Calculated properties

* P63/mcm Ti5Si3(0001) on P42/nmc HfO2(101): r2SCAN+rVV10 shortest nearest-neighbour distance across the interface 2.05 Å, interface dipole potential -0.692 eV
* Sb(0001)/cubic ZnS(110) junction: r2SCAN+rVV10 shortest nearest-neighbour distance across the interface 2.90 Å, interface dipole potential -0.550 eV
* Ag(111)/GaSb(111)A junction: r2SCAN+rVV10 shortest nearest-neighbour distance across the interface 2.71 Å, interface dipole potential 0.535 eV
* HfN(100)/AlGaN2(010) [wurtzite (10-10)] junction: r2SCAN+rVV10 shortest nearest-neighbour distance across the interface 2.08 Å, interface dipole potential -2.38 eV
* BaNb2O6(021)/Si3Ge(110) [diamond structure (100)] junction: r2SCAN+rVV10 shortest nearest-neighbour distance across the interface 1.66 Å, interface dipole potential -1.62 eV
* Im-3m Cr(110) on Fd-3m C(110): r2SCAN+rVV10 shortest nearest-neighbour distance across the interface 2.06 Å
* AlB2-type YSi2(10-10)/CaS(100) junction, coincidence cell 2: r2SCAN+rVV10 shortest nearest-neighbour distance across the interface 2.76 Å, interface dipole potential 1.11 eV
* LaZn5(11-21)/BeS(100) junction: r2SCAN+rVV10 shortest nearest-neighbour distance across the interface 2.34 Å, interface dipole potential -0.329 eV
* TaSb2(20-1)/MgO(100) junction: r2SCAN+rVV10 shortest nearest-neighbour distance across the interface 3.21 Å, interface dipole potential 0.513 eV
* Mo(110)/CaSb2O6(11-20) junction: r2SCAN+rVV10 shortest nearest-neighbour distance across the interface 2.02 Å, interface dipole potential -0.166 eV
* BaSnF6(11-20)/Si(111) junction, coincidence cell 2: r2SCAN+rVV10 shortest nearest-neighbour distance across the interface 1.66 Å
* PtGe2(010)/AlN(10-10) junction: r2SCAN+rVV10 shortest nearest-neighbour distance across the interface 1.95 Å, interface dipole potential 0.459 eV